Calculated properties

With SCAN, we obtain for Zn2GaAl3O8 (Cm) (+1.6% biaxial strain in the (100) plane) a m_e* of 0.31 m_e.
With DFT (PBE), we obtain for Ga3AlO6 (Cm) (-0.8% uniaxial strain along [010]) a m_e* of 0.26 m_e.
Calculations on ordered Sn0.75Ge0.25O (C2/m, No. 12) (at 6 GPa) with rev-vdW-DF2 yield a m_e* of 0.29 m_e.
Calculations on h-boron nitride (-4.5% biaxial strain in the (0001) plane, other dimensions held) with rev-vdW-DF2 yield a m_e* of 0.54 m_e.
Calculations on MnSiCl6 (R3) with rev-vdW-DF2 (remark: doubtful) yield a m_e* of 2.22 m_e.
With PBE+D3(BJ), we obtain for silicon(IV) oxide (SiO2) (P6222, No. 180) (-1% biaxial strain in the (0001) plane) a m_e* of 1.18 m_e. In experiments on SiO2 (amorphous), the electron mass is 0.5 m_e (film, tunnelling effective mass, thermally grown thin oxide, Fowler-Nordheim tunnelling).
With DFT (PBE), we obtain for AlLaO6Sc2 (R3, No. 146) a m_e* of 1.38 m_e.
With optB88-vdW, we obtain for ordered SnPtS3.5Se0.5 (Cm, No. 8) (-1.5% uniaxial strain along [100]) a m_e* of 0.49 m_e.
Calculations on BaO9Sn3Sr2 (P4/mmm, No. 123) with vdW-DF-cx yield a m_e* of 0.17 m_e.
With LAK, we obtain for B3InO6 (C2, No. 5) a m_e* of 0.57 m_e.
With PBE+D3(BJ), we obtain for Al5NP4 (Imm2, No. 44) a m_e* of 0.45 m_e.
Calculations on Sr2ZrSnO6 (I4/m) (+1.5% biaxial strain in the (001) plane, other dimensions held) with DFT (PBEsol) yield a m_e* of 0.50 m_e.
With DFT (PBEsol), we obtain for LuO8Ta2Y (P2, No. 3) a m_e* of 1.75 m_e.
Calculations on CuInO6Si2 (C2/c, No. 15) with DFT (PBE) yield a m_e* of 0.79 m_e.
With DFT (PBE), we obtain for a 2D sheet of MgS2Sn (+4% uniaxial strain along a shortest lattice vector, other dimensions held) a m_e* of 0.31 m_e.
Calculations on magnesium monoxide (MgO) (P42/mnm, No. 136) with GLLB-SC yield a m_e* of 0.45 m_e.
With r2SCAN meta-GGA, we obtain for Mg4O7Zn3 (R-3m, No. 166) (-1.5% uniaxial strain along [1-100]) a m_e* of 0.39 m_e.
Calculations on ordered Sn0.5Si0.5O2 (Ima2, No. 46) with DFT (PBE) yield a m_e* of 0.73 m_e.
Calculations on K2NaAlF6 (Fm-3m) (-2% biaxial strain in the (111) plane) with r2SCAN meta-GGA yield a m_e* of 0.53 m_e.
Calculations on Li8O6Ti (R-3, No. 148) with TASK (remark: doubtful) yield a m_e* of 5.36 m_e.
With DFT (PBEsol), we obtain for O6Pb2SnZr (P4/mmm, No. 123) a m_e* of 0.28 m_e.
With PBE+D3(BJ), we obtain for P-aurous bromide (+2.4% biaxial strain in the (001) plane, other dimensions held) a m_e* of 0.74 m_e.
Calculations on Hf2O9Pb3Sn (P4mm, No. 99) with r2SCAN+rVV10 yield a m_e* of 0.33 m_e.
With TPSS, we obtain for ordered Ba0.5Ca0.5Ti0.5Zr0.5O3 (F-43m, No. 216) (on the lattice of SrCaTiZrO6) a m_e* of 0.60 m_e.
Calculations on PtS (P42/m) with DFT (PBE) (remark: doubtful: the gap is so narrow that the bands may be inverted) yield a m_e* of 0.73 m_e.
With DFT (PBE), we obtain for Se2TeY2 (I-4m2, No. 119) a m_e* of 0.25 m_e.
With DFT (PBE), we obtain for Na2CO3 (P63/mmc) (+3% biaxial strain in the (0001) plane) a m_e* of 0.60 m_e.
Calculations on GeLi8O6 (P63cm, No. 185) (+0.5% uniaxial strain along [1-100]) with DFT (PBEsol) yield a m_e* of 0.61 m_e.
With DFT (PBEsol), we obtain for Ca2ZrTiO6 (P4/mmm) (on the lattice of Pb2ZrTiO6) a m_e* of 0.61 m_e.
Calculations on Cd5PbS2Se4 (Cm, No. 8) with DFT (PBEsol) yield a m_e* of 0.20 m_e.
Calculations on ordered Sc0.5Al0.5N (P3m1, No. 156) with WC (remark: doubtful) yield a m_e* of 0.30 m_e.
Calculations on ordered Mg0.5Zn0.5O (P3m1, No. 156) (-1% biaxial strain in the (10-10) plane) with r2SCAN meta-GGA yield a m_e* of 0.33 m_e.